DFT results

DFT (PBEsol) gives TiNbMo3 (space group R3m) an electronic density of states near the Fermi level (within about 0.2 eV) of 0.679 states/eV per atom, an isotropic shear modulus μ (Hill approximation) of 85.19 GPa, a polycrystalline Young's modulus (Hill) of 226.7 GPa, an elastic stiffness c11 of 329.9 GPa, an elastic stiffness c12 of 168.2 GPa and an elastic stiffness c13 of 180.0 GPa.

DFT (PBEsol) predicts that Fr3CsAt4 (space group Im-3m) has a harmonic average of the effective mass of holes over crystal directions of 0.873 mₑ, an isotropic shear modulus μ (Hill approximation) of 7.21 GPa, a polycrystalline Young's modulus (Hill) of 18.01 GPa, a highest zone-center phonon frequency of the computed cell of 52.40 cm^-1, an energy relative to the composition-weighted average of FrAt and CsAt in their Pm-3m forms of 0.657 meV/atom and a Hill-averaged Poisson ratio of 0.248.

N12 gives Hf6AuSn (space group Pm-3) a mean atomic volume of 20.3 Å³ per atom.

OFR2 gives Ta2MoWC3 (space group R3m) an electronic density of states near the Fermi level (within about 0.2 eV) of 0.476 states/eV per atom.

RS-DDH gives LaAlCO (space group R-3m) a calculated energy gap of 0.90 eV.

DFT (PBEsol) gives Ca2ZrSnN4 (space group P2/m) a formation enthalpy of -1.06 eV/atom.

MACE-MPA-0 (machine-learned potential) predicts that Al3NPAs (space group P3m1) has a formation enthalpy of -0.57 eV/atom.

PET-OMat-S (machine-learned potential) predicts that SrCaSb4 (space group P-1) has an incompressibility of 30 GPa.